Calculated properties

Formula  Symmetry  System  Theory  Remark  Result
intermetallic WPt9In2  P4/mmm, no. 123  neutral Pt monovacancy (site 2 of 4), 24-atom cell  HISS  -  density of states within about 0.4 eV of the Fermi energy 0.299 states/eV per atom
LaAu2Ge2 (lanthanum gold germanide)  P4/nmm, no. 129  neutral Au monovacancy (4-fold site), 30-atom cell  SG4  -  density of states within about 0.4 eV of the Fermi energy 0.401 states/eV per atom
γ′-trinickel aluminide  -  Co-on-Al substitution, 1 in 8  r²SCAN  -  density of states within about 0.4 eV of the Fermi energy 0.654 states/eV per atom; spin polarisation of the electronic states near the Fermi level -59.20 %; cell spin magnetic moment 10.93 μB; largest atomic spin magnetic moment 2.207 μB
intermetallic HfTi3Pd2  P4mm, no. 99  -  MS-B86bl  -  density of states within about 0.4 eV of the Fermi energy 0.714 states/eV per atom
L12 TiPd3  Pm-3m  -  PBEsol  -  density of states within about 0.4 eV of the Fermi energy 0.843 states/eV per atom
Ti2PdSi2  P4/mbm  neutral Pd-on-Ti antisite, 30-atom cell  MS-B86bl  doubtful: the average over energy may be far from the value at the Fermi level itself, and can even change the other way  density of states within about 0.4 eV of the Fermi energy 0.556 states/eV per atom
SrScAs  I4/mmm  Ba substituting for Sr, 1 in 10  r²SCAN+SOC  -  density of states within about 0.4 eV of the Fermi energy 0.980 states/eV per atom
LaCoC  P42/mmc  neutral H interstitial, 24-atom cell  optB86b-vdW  -  density of states within about 0.4 eV of the Fermi energy 0.667 states/eV per atom